1. the third transition state in the aqueous cleavage of the In-N bond of In(OH)2(H2O)-NH2 (a cluster model of InN) by H3PO4, 3 further explicit waters, etchant at 1 mol/L, a path on which the metal first binds the new group; at this point: In-N breaks: ωB97M-V/SMD//B3LYP-D4 Wiberg bond index of the In–N bond to the leaving group 0.12, IAO atomic charge at the In centre 1.56 e, IAO-derived partial atomic charge on the N being displaced -0.83 e